We ran r2SCAN-D4/SMD//B3LYP-D4 on the aqueous oxidation of the Si-Si bond of Si(SiH3)(PH2)(OH)-SiH3 (a cluster model of silicon with phosphorus) by peracetic acid (3 further explicit waters, etchant at 1 mol/L, multistep oxidation) (remark: this method missed its lab check) and found that its Gibbs free energy of the reactant complex relative to the separated reactants at 25 °C is 18.3 kJ mol⁻¹, its Gibbs free energy of the first transition state (Si-O bond formation and H transfer) relative to the separated reactants at 25 °C is 67.2 kJ mol⁻¹, its ΔG_IM relative to the sum of the isolated reactants (adduct intermediate, T = 25 °C) is 55.2 kJ mol⁻¹, its G(TS2) − G(separated reactants) at 25 °C (TS2: Si–O formation, Si–Si and O–O cleavage) is 46.5 kJ mol⁻¹ and its product-complex free energy at 25 °C, referenced to the free reactants is -492.3 kJ mol⁻¹.
We ran LAK ΔSCF on r2SCAN geometries on a Ga atom (neighbours O at 1.88, 1.88, 1.90 and 2.28 Å; H at 1.61 Å; nearest metal Ga at 2.97 Å; 1.61 Å from the defect) at an O vacancy holding one H (charge +1; as H on metal; the missing O was bonded to 3 Ga; nearest metals Ga at 1.8 Å, Ga at 2.2 Å, Ga at 2.4 Å, Ga at 3.3 Å and Ga at 3.5 Å) in amorphous GaZnO_x (Ga/Zn = 5/1) (remark: not checked against measurements; a learned potential made the glass; without the cell's charged background, about 0.2 eV higher per unit of positive charge) and found that its Ga 2p core-level binding energy shift relative to the Ga average in the defect-free film is 0.32 eV.
When the gas-phase dissociation Si(iBu)F2⁻ → SiF2 + iBu⁻ is calculated with ωB97M-V//ωB97X-D3(BJ) (remark: not checked against measurements), the reaction energy for dissociation at 0 K is 3.22 eV.
We ran r2SCAN+rVV10 on Si2H6 on 1 ML H-capped 4H-SiC(0001) (one H atop each top Si) (coverage 1.02 per nm², intact) and found that its E_vac(after adsorption) − E_vac(before adsorption) is 0.01 eV.
We ran r2SCAN on polar o-Hf0.5Zr0.5O2 with 3.12% of the cations replaced by Ti (stress-free, one quasi-random Zr16Hf15TiO64 cell) and found that its average clamped static dielectric constant is 25.0, its static dielectric tensor component ε_11 at fixed strain, with 1 along the long axis a is 21.5, its ε_22(0), electronic plus ionic, at fixed strain is 27.3 and its static dielectric constant along the polar c axis at fixed strain is 26.3.
We ran r2SCAN on cation-codoped polar orthorhombic HfO2 containing Sc (6.25% of cation sites) and Nb (6.25% of cation sites) (stress-free, one quasi-random Hf28Sc2Nb2O64 cell) (remark: not checked against measurements) and found that its a lattice parameter is 5.241 Å, its unit-cell parameter b is 5.018 Å and its lattice constant c is 5.052 Å.
We ran PBE0-D3(BJ) on gaseous SiMeCl3 and found that its dipole moment of the molecule, μ is 1.97 D, its orbital energy of the HOMO is -9.18 eV, its theoretical H-L gap is 8.76 eV, its ZPE is 111.7 kJ mol⁻¹, its S° at T = 298 K is 350 J/(mol K) and its harmonic wavenumber of the strongest infrared band is 580 cm-1.
When the Langmuir–Hinshelwood step Al(CH3)(a) + H(a) → Al(a) + CH4(a) on the Al-terminated (110) face of Al3Ta is calculated with RPBE//rev-vdW-DF2 (remark: a lower minimum lies just before the saddle), the activation energy E_a (reference: reactants adsorbed separately) is 1.41 eV.
When an (010)-oriented 180° domain boundary in polar orthorhombic ZrO2, space group Pca2_1 (with the tetragonal pattern kept and the polar layers shifted by half a cell) is calculated with HSE06 on r2SCAN+rVV10 geometries (remark: not checked against measurements), the theoretical bandgap energy (of a single domain, on the supercell's k-mesh) is 5.53 eV, the theoretical bandgap energy (with the walls, on the supercell's k-mesh) is 5.50 eV, the valence band maximum relative to that of a single domain is 0.05 eV and the conduction band edge relative to a single domain's is 0.02 eV.
We ran r2SCAN on r2SCAN+rVV10 geometries on a surface Al atom (bonded to 3 O, and to C of the adsorbate; 0.4 Å above the adsorbate-free surface's top heavy atom) beside intact adsorbed GaMe3 on bare α-Al2O3(0001) (coverage 0.73 per nm²) (remark: at best metastable, as a reacted form is lower) and found that its Bader effective charge of aluminum in the ground state is 2.46 e and its QTAIM charge of Al in the presence of the core hole, including the hole's charge is 2.85 e.
When KC8 in Fddd (r2SCAN structure, axes a < b < c) is calculated with r2SCAN, the ⟨v_F⟩ is 7.13 ×10⁵ m/s.
We ran ωB97M-V//ωB97X-D3(BJ) on the fragmentation of gaseous In(PH3) into In⁻ and PH3 upon electron attachment (remark: not checked against measurements; an atom's spin-orbit lowering may be too small) and found that its thermochemical threshold at 0 K is -0.23 eV.
When the etch reaction LaF3(s) + CH4(g) → LaF2(CH3)(g) + HF(g) of solid LaF3 in P-3c1 is calculated with ωB97M-V//r2SCAN+rVV10 (remark: only r2SCAN+rVV10 has a lab check's verdict), the total reaction energy per atom removed is 7.57 eV.
When the F + Ca system (two neutral atoms in free space) (lowest electronic state found, head-on collision, by centre-of-mass energy) is calculated with scalar-relativistic LDA (remark: not checked against measurements), the closest-approach distance at 1000 eV is 0.3704 Å and the closest-approach distance at 3000 eV is 0.2274 Å.
We ran r2SCAN + Landauer transport on C interstitial at the asymmetric 86° (8 -9 1 5)/(4 -3 -1 -15) grain boundary in hcp Ru (site ranked 44 of 84 from the most stable by a learned potential, 0.97 solute atoms per nm²) (remark: this method missed its lab check on pure metals' clean boundaries) and found that its additional specific resistance due to the solute is 0.027 fΩ m², its area-specific resistance is 0.841 fΩ m², its average probability that an electron coming from the (8 -9 1 5) grain is reflected is 55.1 %, its average probability that an electron coming from the (4 -3 -1 -15) grain is reflected is 60.9 % and its area-normalised Landauer conductance, G/A is 0.6893 ×10¹⁵ S/m².
When the first transition state in the aqueous cleavage of the P-O bond of PO(OH)2-OPO(OH)2 (a cluster model of phosphosilicate glass) by HF (3 further explicit waters, etchant at 1 mol/L, associative path; at this point: P-F forms and H transfer) is calculated with ωB97M-V/SMD//B3LYP-D4, the Wiberg index of the scissile P–O bond to the leaving group is 0.63, the central P atomic charge (IAO) is 2.25 e, the IAO charge q(O) of the leaving atom is -0.94 e and the bond order (Wiberg) of the nascent P–F bond is 0.23.
We ran LAK on r2SCAN geometries on a Ga atom (bonded to 4 O; 3.65 Å from the defect) at an O vacancy holding one H (charge +1; as H on metal; the missing O was bonded to 2 Ga and 2 Zn; nearest metals Ga at 1.8 Å, Zn at 2.1 Å, Ga at 2.4 Å, Zn at 2.6 Å and Ga at 3.4 Å) in amorphous GaZnO_x (Ga/Zn = 2/1) (remark: such values missed their lab check; a learned potential made the glass) and found that its ⁷¹Ga quadrupole coupling constant (C_Q) is 17.3 MHz.
We ran r2SCAN with HSE06 band edges on interstitial Mn in Si2ON2 in Cmc21 (remark: a lower state may be missing; less sure for a partly filled d or f shell; the host's gap may be too narrow) and found that its charge-state transition level (+/-) referenced to the VBM is 4.69 eV and its charge-state transition level (+/-) under the CBM is 1.92 eV.
We ran LDA on a 3-layer stack of InSe in AbbA CaaC AbbA stacking (sites lettered from the bottom, anions in capitals, doped by two symmetric gates, carriers at 300 K, atoms held fixed, steps are vacuum above minus below, each extrapolated to the plane midway between the outermost atoms) (remark: the same calculation in r2SCAN+rVV10 missed its lab check) and found that its electrostatic potential jump at a sheet hole density of 3×10¹³ cm⁻² is 0.0 mV, its electrostatic potential jump at a sheet hole density of 1×10¹³ cm⁻² is 0.0 mV, its electrostatic potential jump at a sheet hole density of 0.3×10¹³ cm⁻² is 0.0 mV, its electrostatic potential difference across the undoped stack is 0.0 mV, its Δφ (0.3×10¹³ electrons/cm²) is 0.0 mV and its Δφ (1×10¹³ electrons/cm²) is 0.0 mV.
When the gas-phase reaction Zn(tBu)Cl → ZnCl + tBu is calculated with a collision-limit estimate on CCSD(T)//PBE0-D3(BJ) (remark: not checked against measurements), the log₁₀ of the upper-bound high-pressure-limit rate coefficient in s⁻¹ at 200 °C is -11.6, the log₁₀ of the upper-bound high-pressure-limit rate coefficient in s⁻¹ at 300 °C is -6.2 and the log₁₀ of the upper-bound high-pressure-limit rate coefficient in s⁻¹ at 400 °C is -2.4.
We ran ωB97X-D3(BJ) on gaseous TiF4(C2H4) (name: (ethylene)tetrafluorotitanium) and found that its minimum Ti–F distance between central atom and ligand is 1.744 Å, its largest Ti–F separation between centre and ligand is 1.757 Å, its minimum Ti–C distance between central atom and ligand is 2.994 Å, its largest Ti–C separation between centre and ligand is 3.011 Å, its smallest C2H4-Ti-F angle is 74 degrees and its largest C2H4-Ti-F angle is 176 degrees.
When the gas-phase ion-pair formation e⁻ + SiH2(nPr) → SiH(nPr)⁺ + H⁻ + e⁻ is calculated with ωB97M-V//ωB97X-D3(BJ) (remark: not checked against measurements), the thermochemical threshold at 0 K is 9.84 eV.
We ran ωB97X-D3(BJ) on gaseous OsH4 (name: osmium tetrahydride) and found that its vibrational zero-point energy is 0.828 eV, its lowest harmonic vibrational wavenumber is 802 cm-1 and its highest normal-mode frequency (harmonic) is 2325 cm-1.
When a single Ru adatom on Cu(111) with W in a quarter of its top layer is calculated with r2SCAN+rVV10 (remark: this method missed its lab check on metal adatoms; the adatom is metastable, as it's lower once it enters or rearranges the surface; the added element's arrangement is assumed), the E_ads (vs. isolated atom, negative = bound) is -5.293 eV.